* L12 Cu₃Pt, +2.4% biaxial strain in the (001) plane: SevenNet-0 (machine-learned potential) energy relative to the unstrained structure 6.146 meV/atom, mean biaxial stress (tension positive) 2.934 GPa
* Al₃CuFe₂ in P4/mmm, No. 123, +1.5% uniaxial strain along [110], other dimensions held: PET-OMat-S (machine-learned potential) energy relative to the unstrained structure 2.457 meV/atom, applied uniaxial stress (σ > 0 for tension) 4.216 GPa
* rock-salt strontium monoxide in Fm3̄m, No. 225, +1.2% biaxial strain in the (110) plane: PET-OMAD-S (machine-learned potential) energy relative to the unstrained structure 2.651 meV/atom, mean biaxial stress (tension positive) 2.082 GPa
* chalcopyrite zinc germanium dinitride, +0.5% biaxial strain in the (001) plane: N12 energy relative to the unstrained structure 0.369 meV/atom, mean biaxial stress (tension positive) 1.154 GPa
* thorium nitride bromide in P4/nmm, No. 129, -1.5% biaxial strain in the (001) plane: PET-OMat-S (machine-learned potential) energy relative to the unstrained structure 5.795 meV/atom, mean biaxial stress (tension positive) -2.568 GPa
* AsBi₃Ga₃In in Amm2, No. 38, +1% biaxial strain in the (001) plane, other dimensions held: r²SCAN+rVV10 energy relative to the unstrained structure 1.958 meV/atom, mean biaxial stress (tension positive) 1.000 GPa
* PbSeSn₄Te₄ in I4mm, No. 107, +3% biaxial strain in the (100) plane: DFT (LDA) energy relative to the unstrained structure 11.52 meV/atom, mean biaxial stress (tension positive) 1.892 GPa
* B₄N₃P in Cm, No. 8, -1.5% biaxial strain in the (001) plane, other dimensions held: vdW-DF2 energy relative to the unstrained structure 7.723 meV/atom, mean biaxial stress (tension positive) -10.86 GPa